WS2 doped to 10^20.7 cm⁻³ with niobium and grown at 1100 °C with the anion chemical potential a fraction 0.9 of the way from the anion-poor to the anion-rich limit
functional: HSE06 defect energies with mass action
remark: an upper limit
log10 of the compensating charge per cm³: 12

Cu2O doped to 10^18 cm⁻³ with sodium and grown at 1000 °C with the anion chemical potential a fraction 1 of the way from the anion-poor to the anion-rich limit
functional: HSE06 defect energies in mass-action equilibrium
log10 of the compensating charge per cm³: 14.98

10^17 cm⁻³ Al-doped 4H-SiC from growth at 1400 °C and anion share 1
functional: our DFT code (r2SCAN)
remark: an upper limit
log10 of the compensating charge per cm³: 12

WSe2 doped to 10^19.6 cm⁻³ with niobium, grown at 900 °C in 10^−3.5 bar of hydrogen with the anion chemical potential a fraction 0.3 of the way from the anion-poor to the anion-rich limit, and subsequently annealed at 425 °C
functional: VASP (PBEsol)
remark: an upper limit
log10 of the compensating charge per cm³: 12